crystal; symmetry; case; method; result
V3Ta2Ge; P63/mmc, no. 194; -; PBE; net magnetization 0.0 Bohr magnetons per atom
ordered Ge0.25Si0.75; P-4m2, no. 115; -1.5% biaxial strain in the (100) plane; Tersoff (force field); volume per atom 20 Å³/atom
NbW3CrN5; P3m1; -1% biaxial strain in the (0001) plane; PET-OMat-S (machine-learned potential); volume per atom 10 Å³/atom
ZnCo3F8; P2/m, no. 10; -; PBE; net magnetization 0.8 Bohr magnetons per atom
Al3LiGd; I4mm, no. 107; on the lattice of GdCuAl3; PW91; net magnetization 1.4 Bohr magnetons per atom
tungsten triselenide; P4/ncc, no. 130; -; PBE0; computed min. direct gap 1.773 eV
ordered In0.5Ga0.25Al0.25N; I-4, no. 82; +3% shear strain between [100] and [001]; PBEsol; "strain energy Es 4.289 meV atom⁻¹; τ 3.519 GPa"
InGa3N3Sb; P3m1; +2% biaxial strain in the (0001) plane; rev-vdW-DF2; volume per atom 16 Å³/atom